First-principles data

With transition-state theory on r2SCAN+rVV10, we obtain for methanesulfonic acid adsorbed on bare (100) face of TiN (lateral cell area 1.16 nm², under 10 Pa of gas) (remark: not checked against measurements) a log10 of the equilibrium fractional coverage of the molecular (non-dissociated) precursor state at 250 °C, ignoring its reactions of -4.2.
Calculations on bis(ethylcyclopentadienyl)ruthenium adsorbed on a full inhibitor layer of benzaldehyde (bound by benzaldehyde → C7H5O* + ½ H2; 2.5 per nm²), less one molecule per cell, on bare Ru(0001) (1.57 nm² cell, gas at 10 Pa) with transition-state theory on rev-vdW-DF2//r2SCAN+rVV10 (remark: not checked against measurements; with estimated vibrations) yield a log10 of the equilibrium fractional coverage of the molecular (non-dissociated) precursor state at 250 °C, ignoring its reactions of -5.2.
With transition-state theory on rev-vdW-DF2//r2SCAN+rVV10, we obtain for butanethiol adsorbed on a-HfO2 (6.7 OH/nm²) (lateral cell area 1.19 nm², under 10 Pa of gas) (remark: not checked against measurements; one patch of a glass that a learned potential made) a log10 of the equilibrium fractional coverage of the molecular (non-dissociated) precursor state at 250 °C, ignoring its reactions of -5.5.
With transition-state theory on rev-vdW-DF2//r2SCAN+rVV10, we obtain for MoO2Cl2 adsorbed on a full inhibitor layer of (dimethylamino)trimethylsilane (bound by SiMe3(NMe2) + H* → SiC3H9* + C2H7N; 2.5 per nm²), less one molecule per cell, on α-cristobalite SiO2(101) with 4.9 single silanols per nm² (1.63 nm² cell, gas at 10 Pa) (remark: not checked against measurements; with estimated vibrations) a log10 of the equilibrium fractional coverage of the molecular (non-dissociated) precursor state at 400 °C, ignoring its reactions of -9.7.
Calculations on H2 adsorbed on amorphous Si3N4 with 4.3 NH2 and 4.3 NH per nm², carrying the product of N-H* + WCl5 → N-WCl4* + HCl (1.16 nm² cell, gas at 10 Pa) with transition-state theory on r2SCAN+rVV10 (remark: not checked against measurements; one patch of a glass that a learned potential made; the slab has a lower form) yield a log10 of the equilibrium fractional coverage of the molecular (non-dissociated) precursor state at 250 °C, ignoring its reactions of -8.0.
With transition-state theory on rev-vdW-DF2//r2SCAN+rVV10, we obtain for methylsilane adsorbed on Ge(100)-(2×1) with two H per dimer, one on each dimer atom (lateral cell area 1.28 nm², under 10 Pa of gas) (remark: not checked against measurements) a log10 of the equilibrium fractional coverage of the molecular (non-dissociated) precursor state at 250 °C, ignoring its reactions of -9.2.
Calculations on bis(dimethylamino)dimethylsilane adsorbed on bare (110) face of molybdenum (lateral cell area 1.12 nm², under 10 Pa of gas) with transition-state theory on optB88-vdW//r2SCAN+rVV10 (remark: not checked against measurements; crowded by its periodic images) yield a log10 of the equilibrium fractional coverage of the molecular (non-dissociated) precursor state at 250 °C, ignoring its reactions of -2.8.
With transition-state theory on HSE06-D3(BJ)//r2SCAN+rVV10, we obtain for tricarbonyl(trimethylenemethane)ruthenium adsorbed on a full inhibitor layer of butanethiol (bound by BuSH + OH* → C4H9S* + H2O; 3.1 per nm²), less one molecule per cell, on a-Ta2O5 (4.7 OH/nm²) (lateral cell area 1.27 nm², under 10 Pa of gas) (remark: not checked against measurements; one patch of a glass that a learned potential made; the slab has a lower form; with estimated vibrations) a log10 of the equilibrium fractional coverage of the molecular (non-dissociated) precursor state at 250 °C, ignoring its reactions of -3.9.
Calculations on H2 adsorbed on a full inhibitor layer of (dimethylamino)trimethylsilane (bound by SiMe3(NMe2) + H* → SiC3H9* + C2H7N; 2.7 per nm²) on amorphous WO3 with 4.1 OH per nm² (a model of tungsten's native oxide) (1.46 nm² cell, gas at 10 Pa) with transition-state theory on r2SCAN+rVV10 (remark: this method missed its lab check on layers' densities and losses; one patch of a glass that a learned potential made) yield a log10 of the equilibrium fractional coverage of the molecular (non-dissociated) precursor state at 250 °C, ignoring its reactions of -7.9.
Calculations on SiHCl3 adsorbed on Si0.5Ge0.5(100)-2×1 surface with one chlorine atom bonded to each end of every dimer (lateral cell area 1.22 nm², under 10 Pa of gas) with transition-state theory on optB88-vdW//r2SCAN+rVV10 (remark: not checked against measurements; one random arrangement of the alloy) yield a log10 of the equilibrium fractional coverage of the molecular (non-dissociated) precursor state at 250 °C, ignoring its reactions of -9.1.
With transition-state theory on HSE06-D3(BJ)//r2SCAN+rVV10, we obtain for SiHCl3 adsorbed on amorphous Si2N2O slab bearing NH2 (1.7 nm⁻²), OH (3.4 nm⁻²) and NH (3.4 nm⁻²) (lateral cell area 1.18 nm², under 10 Pa of gas) (remark: not checked against measurements; includes a surface proton's move; one patch of a glass that a learned potential made; the slab has a lower form) a log10 of the equilibrium fractional coverage of the molecular (non-dissociated) precursor state at 250 °C, ignoring its reactions of -8.5.
Calculations on dichlorobis(cyclopentadienyl)hafnium adsorbed on a full inhibitor layer of bis(dimethylamino)dimethylsilane (bound by SiMe2(NMe2)2 → SiC4H12N* + C2H6N*; 1.3 per nm²) on bare (110) face of tungsten (lateral cell area 1.48 nm², under 10 Pa of gas) with transition-state theory on rev-vdW-DF2//r2SCAN+rVV10 (remark: not checked against measurements; the inhibitors move aside, over an unknown barrier; with estimated vibrations) yield a log10 of the equilibrium fractional coverage of the molecular (non-dissociated) precursor state at 250 °C, ignoring its reactions of -11.5.
With transition-state theory on r2SCAN+rVV10, we obtain for Mo(CO)6 adsorbed on a full inhibitor layer of butylphosphonic acid (bound by BuPO3H2 + OH* → PC4H10O3* + H2O; 5.4 per nm²) on a-Al2O3 (7.2 OH/nm²) (lateral cell area 1.11 nm², under 10 Pa of gas) (remark: not checked against measurements; one patch of a glass that a learned potential made; the reference layer relaxed to a lower form; the slab has a lower form; with estimated vibrations) a log10 of the equilibrium fractional coverage of the molecular (non-dissociated) precursor state at 250 °C, ignoring its reactions of -8.8.
With transition-state theory on rev-vdW-DF2//r2SCAN+rVV10, we obtain for HfCl4 adsorbed on a full inhibitor layer of methanethiol (bound by MeSH → CH3S* + ½ H2; 6.1 per nm²), less one molecule per cell, on bare Cu(111) (1.48 nm² cell, gas at 10 Pa) (remark: not checked against measurements; the inhibitors move aside, over an unknown barrier; with estimated vibrations) a log10 of the equilibrium fractional coverage of the molecular (non-dissociated) precursor state at 250 °C, ignoring its reactions of 0.0.
With transition-state theory on rev-vdW-DF2//r2SCAN+rVV10, we obtain for HfCl4 adsorbed on bare (111) face of iridium (lateral cell area 1.02 nm², under 10 Pa of gas) (remark: this method missed its lab check on desorption) a log10 of the equilibrium fractional coverage of the molecular (non-dissociated) precursor state at 250 °C, ignoring its reactions of 0.0.
With transition-state theory on optB88-vdW//r2SCAN+rVV10, we obtain for MoO2Cl2 adsorbed on a full inhibitor layer of (dimethylamino)trimethylsilane (bound by SiMe3(NMe2) → SiC5H14N* + ½ H2; 2.0 per nm²), less one molecule per cell, on bare Co(0001) (1.47 nm² cell, gas at 10 Pa) (remark: not checked against measurements; with estimated vibrations) a log10 of the equilibrium fractional coverage of the molecular (non-dissociated) precursor state at 400 °C, ignoring its reactions of 0.0.